Computed values

Calculations on a (102) slab of tetragonal Ru3Si (ruthenium silicide) in P4/mmm, #123 (slab: large) with the study of adsorption in BEEF-vdW (on RPBE's structures) yield a Bayesian error estimate for the H2O adsorption energy (BEEF-vdW) of 0.17 eV, a Bayesian error estimate for the NH3 adsorption energy (BEEF-vdW) of 0.17 eV and a BEEF-vdW ensemble standard deviation of E_ads(H2O) − E_ads(NH3) of 0.05 eV.